DFT results

With r2SCAN, from the Fermi surface, we obtain for B2 RhSc (Pm$\bar{3}$m) a mean plasma frequency of 4.55 eV.
With r2SCAN meta-GGA, we obtain for Ta$_2$AgNaO$_6$ (C2/m) a formation energy of -2.54 eV per atom.
With HSE06+D3, we obtain for InGaAl4Te6 (Cm) a volume of 30.1 Å³ per atom.
Calculations on AgGaSi3H2Cl3 (P-1) with HSE06 hybrid DFT yield a complexity factor of the holes in HSE06 of 3.7, a hole mass in HSE06, in the lightest direction of 0.30 mₑ, a least vertical distance from the holes' band to the next, near its edge, in HSE06 of 0.04 eV, an assured complexity factor of the holes in HSE06 of 3.7 and an assured density-of-states mass of the holes in HSE06 of 1.27 mₑ.